Calculated properties

[r²SCAN] TlPd3H in Pm-3m, no. 221 (remark: without LO-TO splitting): highest-frequency Γ mode without LO–TO splitting = 371 cm^-1
[r2SCAN+rVV10] Th2Rb2S5 in Cmce, no. 64 (remark: without LO-TO splitting): highest-frequency Γ mode without LO–TO splitting = 332 cm^-1
[r²SCAN] Ag6Te2Se in C2/m (remark: has imaginary modes; without LO-TO splitting): highest-frequency Γ mode without LO–TO splitting = 154 cm^-1
[r²SCAN] BeGeAsP in I212121 (remark: without LO-TO splitting): highest-frequency Γ mode without LO–TO splitting = 569 cm^-1
[r²SCAN] RuSr3LiO6 in R-3c, no. 167 (remark: without LO-TO splitting): highest-frequency Γ mode without LO–TO splitting = 679 cm^-1
[r²SCAN] LiGe2N3 in Cmc21 (remark: without LO-TO splitting): highest-frequency Γ mode without LO–TO splitting = 880 cm^-1
[r²SCAN] SnZnLa2O6 in R-3, no. 148 (remark: has imaginary modes; without LO-TO splitting): highest-frequency Γ mode without LO–TO splitting = 668 cm^-1
[r²SCAN] BaCuSe2O6 in P21/c, no. 14 (remark: without LO-TO splitting): highest-frequency Γ mode without LO–TO splitting = 840 cm^-1
[r2SCAN+U+rVV10] WOCl3 in P42/mnm, no. 136 (remark: has imaginary modes; without LO-TO splitting): highest-frequency Γ mode without LO–TO splitting = 470 cm^-1
[r²SCAN] BiWO4F in C2/m (remark: without LO-TO splitting): highest-frequency Γ mode without LO–TO splitting = 990 cm^-1
[r²SCAN] Rb2Zn(H2P2O7)2·2H2O in P-1 (remark: without LO-TO splitting): highest-frequency Γ mode without LO–TO splitting = 3460 cm^-1
[r²SCAN] AlHg2CuS4 in I-4, no. 82 (remark: without LO-TO splitting): highest-frequency Γ mode without LO–TO splitting = 431 cm^-1
[r²SCAN] Ni6La6P17 in I-43m, no. 217 (remark: without LO-TO splitting): highest-frequency Γ mode without LO–TO splitting = 425 cm^-1
[r2SCAN+rVV10] ReTe2 in P-1, no. 2 (remark: without LO-TO splitting): highest-frequency Γ mode without LO–TO splitting = 249 cm^-1
[r²SCAN] Rb2HPO4·2H2O in P21/c, no. 14 (remark: without LO-TO splitting): highest-frequency Γ mode without LO–TO splitting = 3406 cm^-1
[r²SCAN] HfCa6O8 in Fm-3m, no. 225 (remark: without LO-TO splitting): highest-frequency Γ mode without LO–TO splitting = 617 cm^-1